A nanosheet of CrSeI (P2_1/m) (1-layer) was studied in r2SCAN+rVV10, where its E_vac − E_CBM equals 4.47 eV.
Within r²SCAN, TaCuZn2 (P4mm) is found to have a unit-cell edge length a of 2.818 angstrom, a lattice constant c of 7.155 angstrom, a mass per unit volume of 10.96 g/cm3, a mean NN distance of 2.609 angstrom and a closest atom–atom distance of 2.520 angstrom.